{"formula": "isolated neutral Ga–Sn atom pair", "case": "lowest electronic state found, positive when Sn carries the partial positive charge", "xc": "scalar-relativistic r2SCAN", "μ(R = 1.3 Å) [D]": -0.04, "μ(R = 1.4 Å) [D]": -0.11, "μ(R = 1.5 Å) [D]": -0.19, "μ(R = 1.6 Å) [D]": -0.26, "μ(R = 1.8 Å) [D]": -0.39, "μ(R = 2 Å) [D]": -0.50}
{"formula": "HfO2 in the monoclinic P21/c structure with 6.25% O-site vacancies, uncompensated", "case": "supercell of Hf32O60, σij = 0 for all components", "xc": "DFT-LDA", "remark": "not checked against measurements", "orientationally averaged static dielectric constant, clamped cell": 18.3, "one third of the trace of the optical dielectric tensor": 6.07, "lowest principal static dielectric constant at constant strain": 14.5, "intermediate principal value of the clamped static dielectric tensor": 19.1, "ε_max^S (static, largest principal value)": 21.2}
{"formula": "an O vacancy near the interface of Al2O3 on 4H-SiC(0001)", "case": "3.4 Å into the amorphous Al2O3 from interface 1, the Si face, (0001), of 4H-SiC against Al2O3, at a site bonded to 3 Al, Fermi level at the VBM of 4H-SiC, against O2 molecules", "xc": "r2SCAN meta-GGA", "remark": "one site in one model; not checked against measurements", "defect formation energy in charge state 0 [eV]": 7.03}
{"formula": "gaseous CuCp", "case": "name: (cyclopentadienyl)copper", "xc": "ωB97M-V without VV10//ωB97X-D3(BJ)", "remark": "not checked against measurements", "average static electronic dipole polarizability [Å³]": 11.3}
{"formula": "lithium- and niobium-codoped wurtzite GaN, with 4.17% and 4.17% of cation sites occupied, respectively", "case": "no applied stress, one SQS realization with cell contents Ga44Li2Nb2N48", "xc": "DFT-LDA", "remark": "not checked against measurements", "√(C33^D/ρ) [km s⁻¹]": 7.78}
{"formula": "bare ruthenium(0001)", "case": "inhibitor layer of hexanethiol (bound by HexSH → C6H13S* + ½ H2), 1.57 nm² periodic slab model", "xc": "rev-vdW-DF2//r2SCAN+rVV10", "remark": "r2SCAN+rVV10 missed its lab check on layers' densities and losses", "mean reaction energy of the molecules added between 0 and 0.6 per nm² [eV]": -2.84, "mean reaction energy of the molecules added between 0.6 and 1.3 per nm² [eV]": -2.83, "mean reaction energy of the molecules added between 1.3 and 1.9 per nm² [eV]": -2.93, "mean reaction energy of the molecules added between 1.9 and 2.5 per nm² [eV]": -2.27, "mean reaction energy of the molecules added between 2.5 and 3.2 per nm² [eV]": -2.08, "mean reaction energy of the molecules added between 3.2 and 3.8 per nm² [eV]": -2.43}
{"formula": "amorphous In-Ga-Zn-O (In:Ga:Zn = 1:3:2)", "case": "Ga atom (bonded to 5 O; 3.51 Å from the defect) at interstitial H (charge -1; as H on metal; nearest metals In at 1.8 Å, Ga at 2.7 Å, Ga at 2.7 Å, Zn at 2.8 Å and Zn at 2.9 Å)", "xc": "LAK on r2SCAN geometries", "remark": "such values missed their lab check; a learned potential made the glass; usually not the lowest form at this charge", "⁷¹Ga C_Q [MHz]": -15.6}
{"formula": "reaction CClBr3⁺(g, rearranged) → CClBr2⁺(g) + Br(g)", "xc": "ωB97M-V//ωB97X-D3(BJ)", "remark": "not checked against measurements; the ion is at best metastable", "0 K dissociation energy [eV]": -0.07}